Computed values

orthorhombic InGa4P2As3 [No. 44] was studied in DFT-PBEsol, where its hole conductivity effective mass (directional harmonic mean) equals 0.312 mₑ.
orthorhombic AlMnSb2O8 [No. 65] was studied in DFT-HSE06, where its magnetic moment equals 0.33 Bohr magnetons per atom.
Within WC, SrLiAs [P63/mmc] is found to have a B0 of 44 GPa.
ZrNb2C2 [Immm] was studied in DFT-PBEsol, where its θD from the mean sound velocity equals 595.8 K.
Within PBEsol+SOC, tetragonal Ru2N [No. 141] is found to have an average volume per atom of 11.1 A^3/atom.
Within MS0, tetragonal CoPtPdNi5 [No. 123] is found to have a density of states within about 0.2 eV of the Fermi energy of 0.896 states/eV per atom, a spin polarization near EF of -61.34 % and a max. atomic spin moment ms of 2.015 μ_B.
tetragonal Ca2HfTiO6 [No. 87] (external pressure of 3 GPa) was studied in PBE0, where its calculated band gap equals 5.39 eV.
Within DFT-HSE06, a 2D sheet of CoI2 (cobalt iodide) is found to have a calculated band gap of 2.69 eV.
Within SCAN+rVV10, orthorhombic Cr2Ru3Rh3Zn4 [No. 47] is found to have a density of states within about 0.4 eV of the Fermi energy of 0.729 states/eV per atom, a spin polarization near EF of 30.09 % and a max. atomic spin moment ms of 2.050 μ_B.
hexagonal Y2SnC [No. 194] was studied in PET-OMat-S (machine-learned potential) (remark: without LO-TO splitting), where its ω_max(Γ) equals 460 cm-1.
Within DFT-PBEsol, CdI2-type silicon disulfide (+2.25% [0001]/[11-20] shear strain) is found to have a calculated direct gap Eg,dir of 1.889 eV.
Within PET-MAD-S 1.6 (machine-learned potential), BaSrHfS4 [Cmmm] (+1% biaxial strain in the (001) plane) is found to have an energy difference ΔE with respect to the unstrained lattice of 1.756 meV atom⁻¹ and a mean in-plane stress (negative in compression) of 1.031 GPa.